DFT results

Within r²SCAN, Rh4Co in R-3m (remark: doubtful; without LO-TO splitting) is found to have a top zone-centre optical mode of 262 cm⁻¹.
BaAuGe<sub>2</sub> in #63 was studied in PBEsol (remark: without LO-TO splitting), where its top zone-centre optical mode equals 201 cm⁻¹.
Within PET-OMat-S (machine-learned potential), ZrGe3 in Cmcm (remark: without LO-TO splitting) is found to have a top zone-centre optical mode of 255 cm⁻¹.
Within PET-OMat-S (machine-learned potential), W<sub>2</sub>Al<sub>5</sub> in #127 (remark: without LO-TO splitting) is found to have a top zone-centre optical mode of 390 cm⁻¹.
YRh<sub>2</sub>Sn in #139 was studied in MACE-MPA-0 (machine-learned potential) (remark: doubtful: it relaxed to a cell whose proportions differ from the given one's by over 8%; without LO-TO splitting), where its top zone-centre optical mode equals 180 cm⁻¹.
Within MACE-MPA-0 (machine-learned potential), ScHf<sub>2</sub>Si<sub>2</sub> in #127 (remark: without LO-TO splitting) is found to have a top zone-centre optical mode of 360 cm⁻¹.
Ni2VP3 in Pmc21 was studied in MACE-MPA-0 (machine-learned potential) (remark: without LO-TO splitting), where its top zone-centre optical mode equals 349 cm⁻¹.
Within PET-MAD-S 1.6 (machine-learned potential), ScPt2Zn2Ga2 in R-3m (remark: without LO-TO splitting) is found to have a top zone-centre optical mode of 262 cm⁻¹.
PtNi<sub>2</sub>CuAl<sub>2</sub> in #99 was studied in MACE-MPA-0 (machine-learned potential) (remark: without LO-TO splitting), where its top zone-centre optical mode equals 301 cm⁻¹.
InAl<sub>2</sub>PSb<sub>2</sub> in #156 was studied in PBEsol (remark: without LO-TO splitting), where its top zone-centre optical mode equals 337 cm⁻¹.
Within PET-MAD-S 1.6 (machine-learned potential), BaBF<sub>5</sub> in #31 (remark: without LO-TO splitting) is found to have a top zone-centre optical mode of 1158 cm⁻¹.
K<sub>3</sub>F<sub>2</sub>Br in #71 was studied in PBEsol (remark: without LO-TO splitting), where its top zone-centre optical mode equals 224 cm⁻¹.
Within SOGGA, ZrPd3 in I4/mmm (remark: without LO-TO splitting) is found to have a top zone-centre optical mode of 192 cm⁻¹.
CrMn<sub>2</sub>C in #63 was studied in PBEsol (remark: without LO-TO splitting), where its top zone-centre optical mode equals 696 cm⁻¹.
Within r²SCAN, Fe<sub>6</sub>PdNi<sub>5</sub> in #65 (remark: without LO-TO splitting) is found to have a top zone-centre optical mode of 295 cm⁻¹.
La5InSe4 in I4/m was studied in PBEsol (remark: without LO-TO splitting), where its top zone-centre optical mode equals 175 cm⁻¹.